Calculated properties

WPt6Ag (No. 123), magnesium incorporated on the silver sublattice, site fraction 1/4 / MS-PBEl / N(E) within ~0.4 eV of E_F: 0.629 states/eV per atom
Fr2CdTe2 (No. 72), antimony incorporated on the tellurium sublattice, site fraction 1/12 / GGA-PBEsol / net magnetic moment of the simulation cell (spin only): 1 Bohr magnetons / highest spin magnetic moment among all atomic sites: 0.379 Bohr magnetons
ferroelectric LiTaO3, aluminum incorporated on the lithium sublattice, site fraction 1/8 / r2SCAN+D3(BJ) (remark: doubtful: the moment doesn't fit the electron count, so bands are partly filled on this k-mesh) / net magnetic moment of the simulation cell (spin only): 0.740 Bohr magnetons / highest spin magnetic moment among all atomic sites: 0.084 Bohr magnetons
ScPtAg (No. 129) / PET-MAD-S 1.6 (machine-learned potential) / Voigt–Reuss–Hill shear modulus: 32.01 GPa / aggregate Young's modulus Y (VRH): 86.52 GPa / elastic constant C11: 116.4 GPa / elastic constant C12: 100.6 GPa / elastic constant C13: 67.87 GPa / elastic constant C33: 170.0 GPa
theta-Al2Cu (No. 140), nickel incorporated on the aluminum sublattice, 25% Ni doping / r²SCAN / N(E) within ~0.4 eV of E_F: 0.389 states/eV per atom
Mo2RhNi (No. 47), (110) slab, 6.6 Å thick / r2SCAN+rVV10 / surface energy: 2.94 J/m2
SnGe5 (P63mc), neutral Li interstitial, 48-atom cell, Ge-rich / OFR2 (remark: doubtful: it includes the strain energy of another functional's geometry) / defect formation enthalpy ΔH_f: -0.16 eV
Ge8SSe2Te5 (No. 6), antimony incorporated on the germanium sublattice (site 8 of 8), site fraction 1/16 / r²SCAN / unit-cell parameter a: 9.948 Å / lattice parameter b: 4.091 Å / lattice parameter c: 11.30 Å / mean dopant-site bond length (CN = 6): 3.077 Å / volume change per atom: 1.438 %